Computed values

Within r²SCAN, ScNaB$_{14}$ (space group Imma) is found to have an average Bader charge of Na of 0.85 e, an average Bader charge of Sc of 1.64 e and an average Bader charge of B of -0.18 e.

Within r²SCAN, LiLa2AsO6 (space group C2/m) is found to have an average Bader charge of Li of 0.90 e, an average Bader charge of La of 2.17 e, an average Bader charge of As of 2.85 e and an average Bader charge of O of -1.35 e.

Pd$_4$HfSc$_5$ (space group P4/mmm) was studied in r²SCAN, where its average Bader charge of Sc equals 1.50 e, its average Bader charge of Hf equals -0.97 e and its average Bader charge of Pd equals -1.63 e.

C9H13N4NdO9 (space group P-1) was studied in r2SCAN+rVV10, where its average Bader charge of Nd equals 2.39 e, its average Bader charge of C equals 0.49 e, its average Bader charge of O equals -1.28 e, its average Bader charge of N equals -0.47 e and its average Bader charge of H equals 0.51 e.

Within r²SCAN, SnAl$_4$O$_7$ (space group Pmn2$_1$) is found to have an average Bader charge of Al of 2.56 e, an average Bader charge of Sn of 1.47 e and an average Bader charge of O of -1.68 e.

Nb2GaC (space group R-3m) was studied in r²SCAN, where its average Bader charge of Nb equals 1.30 e, its average Bader charge of Ga equals -0.73 e and its average Bader charge of C equals -1.87 e.

Within r²SCAN, GaAu$_3$Pd$_6$ (space group P2$_1$/m) is found to have an average Bader charge of Pd of -0.07 e, an average Bader charge of Au of -0.12 e and an average Bader charge of Ga of 0.74 e.

Within r²SCAN, AlIr$_3$Y$_3$ (space group Cmcm) is found to have an average Bader charge of Y of 1.68 e, an average Bader charge of Ir of -2.22 e and an average Bader charge of Al of 1.63 e.

ThRb$_2$I$_4$Br$_2$ (space group C2/m) was studied in r2SCAN+rVV10, where its average Bader charge of Rb equals 0.87 e, its average Bader charge of Th equals 2.30 e, its average Bader charge of I equals -0.66 e and its average Bader charge of Br equals -0.69 e.

GaAgScLa (space group F-43m) was studied in r²SCAN, where its average Bader charge of La equals 1.30 e, its average Bader charge of Sc equals 1.45 e, its average Bader charge of Ag equals -1.20 e and its average Bader charge of Ga equals -1.54 e.

Ga$_3$InPt$_4$Sr$_2$ (space group P-4m2) was studied in r²SCAN, where its average Bader charge of Sr equals 1.45 e, its average Bader charge of Pt equals -1.22 e, its average Bader charge of In equals 0.54 e and its average Bader charge of Ga equals 0.48 e.

Re$_2$NiO$_8$ (space group C2/m) was studied in r2SCAN+U+rVV10, where its average Bader charge of Ni equals 1.51 e, its average Bader charge of Re equals 2.97 e and its average Bader charge of O equals -0.93 e.